Compound	Space group	Case	Method	Remark	Result
HfZr2SiO8	Pmmn	-	PBEsol	-	median optical transition energy E_med 8.598 eV; hole effective mass mh* harmonically averaged over directions 2.223 m_e
Pt2PdSi2	P4/mbm	-	HSE06	-	DOS near EF (about ±0.2 eV) 0.101 states/eV per atom
LaCoGa6	P4/mmm	-	BEEF-vdW	-	stiffness matrix element C33 126.8 GPa; stiffness matrix element C44 38.08 GPa; νH 0.277; longitudinal sound speed in the polycrystalline material 4.357 km/s; transverse wave speed cT in a polycrystalline solid 2.421 km/s; Debye temperature derived from elastic moduli 302.5 K
PbZn3S2Se2	Cmm2	-	PBEsol+D3(BJ)	doubtful: it relaxed to a cell whose proportions differ from the given one's by over 8%	bulk elastic modulus 56 GPa
Mg3Lu4Ga	P4/mmm	-	r2SCAN-L	-	E_form -0.19 eV atom⁻¹
Ta2MoWSi2C6	Cm	-1.2% (001) biaxial strain	PBEsol	-	average volume per atom 12.1 Å³/atom
RbKCu4Cl4I2	Pm	+4.5% biaxial strain in the (100) plane, other dimensions held	r2SCAN	-	effective mass of electrons 0.40 m_e
Al2Ga3N3As2	C2	+1.5% (001) biaxial strain	HSE06	-	lattice parameter a 10.95 Å; unit-cell parameter b 4.981 Å; lattice constant c 7.678 Å; density 5.066 g/cc; average distance from each atom to its closest neighbor 2.056 Å; distance from gallium to the closest atom in its first coordination shell 2.016 Å
V4Mo3Ir2	P-3m1	at 8 GPa	r2SCAN	-	theoretical E_gap 0.00 eV
Sr2GeO2Te2	C2/m	at 6 GPa	PBEsol	-	average volume per atom 20.5 Å³/atom
C10H10Cl2CdN6O2	P-1	at 1 GPa	PET-OMat-S+D3(BJ) (machine-learned potential)	-	average volume per atom 10.2 Å³/atom
Zn5Te2SSe2	P1	P1 order with 67% unlike pairs	HSE06	-	theoretical E_gap 2.25 eV
Hf2MnSe4	C2/m	-	SevenNet-l3i5 (machine-learned potential)	without LO-TO splitting	maximum zone-center phonon frequency (no LO-TO splitting) 208 cm-1
TlMnF6	R-3	-	r2SCAN	-	stiffness matrix element C13 13.62 GPa; stiffness matrix element C33 45.22 GPa; stiffness matrix element C44 29.44 GPa; maximum local spin moment 2.879 μ_B; νH 0.068; longitudinal sound speed in the polycrystalline material 2.395 km/s
BeHgCuSe3	Imm2	-	PBEsol	-	DOS near EF (about ±0.2 eV) 0.362 states/eV per atom
La2Li3AlGe4	P-4m2	with the lattice vectors of La2Li3AlSn4	HSE06	-	DOS near EF (about ±0.2 eV) 0.069 states/eV per atom
Fe2Co2Pd4As3P	Fmm2	-	HSEsol	-	DOS near EF (about ±0.4 eV) 0.383 states/eV per atom
MoCu5	P-62m	-	PBEsol	-	DOS near EF (about ±0.2 eV) 0.514 states/eV per atom
CdZn4S3Te2	Imm2	-	optB88-vdW	-	effective mass of electrons 0.10 m_e
VCoGe	Pnma	-	r2SCAN	doubtful: the average over energy may be far from the value at the Fermi level itself, and can even change the other way	DOS near EF (about ±0.4 eV) 0.775 states/eV per atom
Zr2AuNiCu2In2	P-4m2	-	PBEsol	-	DOS near EF (about ±0.2 eV) 0.234 states/eV per atom; GH 50.63 GPa; Hill Young's modulus EH 135.8 GPa; stiffness matrix element C11 226.4 GPa; stiffness matrix element C12 72.45 GPa; stiffness matrix element C13 127.7 GPa
K5HF4	R-3m	-	vdW-DF	-	effective mass of electrons 0.56 m_e
CaZnPH	P63mc	-	HSE06	doubtful: it includes the strain energy of another functional's geometry	E_form -0.76 eV atom⁻¹
Fe4Mn8In3Ga	Pm-3m	-	r2SCAN	-	average volume per atom 14.7 Å³/atom
FeSi-type RuSi	P213	uniaxially strained by +1.6% along [110]	PBEsol	-	average volume per atom 13.0 Å³/atom
V2Si5C7	R3m	-	PET-OMat-S (machine-learned potential)	-	E_form -0.07 eV atom⁻¹
RbKSnCl6	I-4	-	r2SCAN	-	average volume per atom 28.8 Å³/atom
KFeAlH6	P312	-	evGW0@PBEsol	-	theoretical E_gap 2.38 eV
NbCo3Si5	I-4m2	-	HSE06	-	DOS near EF (about ±0.2 eV) 0.237 states/eV per atom
TiMoRu2	P4/mmm	-1.6% biaxial strain in the (100) plane	LDA	doubtful: the average over energy may be far from the value at the Fermi level itself, and can even change the other way	DOS near EF (about ±0.2 eV) 0.773 states/eV per atom
Ba2SnO2S2	P21/m	-	WC	doubtful: it includes the strain energy of another functional's geometry	E_form -1.88 eV atom⁻¹
Na4UO5	I4/m	+2.25% uniaxial strain along [001]	HSE06	-	theoretical E_gap 4.12 eV